Computed values

Compound; Case; Method; Remark; Distance from the sheet's mid-plane [Å]; Bader charge of O [e]; Magnetic moment in the PAW sphere of O [μB]; Shortest distance from the guest O to the sheet's C [Å]; Largest displacement of an atom of the sheet [Å]; Net spin moment [μB]
one O atom on free-standing graphene with a four-atom hole (one C and its three neighbours); at its landing spot on the sheet; r²SCAN+rVV10; bonds of the sheet break open; 0.00; -1.16; 0.00; 1.36; 0.33; 0.00